Simulation summary

GGA-PBE run on ScRuFe₂O₆ (space group R3, no. 146) finished: mass density = 5.433 g/cm^3, mean nearest-neighbour distance = 1.973 Å, unit-cell parameter a = 5.120 Å, c = 14.29 Å, mean Sc-site bond distance (CN = 6) = 2.122 Å
GGA-PBE run on ZrGeO₄ (space group Pmn2₁, no. 31) finished: mass density = 5.519 g/cm^3, mean nearest-neighbour distance = 1.962 Å, unit-cell parameter a = 3.122 Å, unit-cell parameter b = 9.409 Å, c = 4.667 Å, mean Zr-site bond distance (CN = 6) = 2.096 Å
r²SCAN run on Al5P2As3 (space group Imm2) finished: mass density = 3.201 g/cm^3, mean nearest-neighbour distance = 2.399 Å, unit-cell parameter a = 3.957 Å, unit-cell parameter b = 19.77 Å, c = 5.591 Å, mean Al-site bond distance (CN = 4) = 2.422 Å
GGA-PBEsol run on AlSc₂N₃ (space group Immm, no. 71) finished: mass density = 4.261 g/cm^3, mean nearest-neighbour distance = 2.126 Å, unit-cell parameter a = 3.061 Å, unit-cell parameter b = 4.419 Å, c = 9.157 Å, mean Al-site bond distance (CN = 6) = 2.131 Å